Computed values

According to DD-RSH-CAM, Pm incorporated on the Na sublattice (PmNa) in NaW2O5(AsO4) (space group P212121, No. 19) (remark: further charges may be stable; 4f levels left out) has a double donor level (+2/+1) above Ev of 3.82 eV and a double donor level (+2/+1) below Ec of 0.86 eV.
According to r²SCAN+rVV10, SnGeS3(1 1 0) surface (space group P21/c, No. 14) (Sn termination above S) has a Sn surface-atom displacement along the outward normal, referenced to the slab center of -0.20 Å.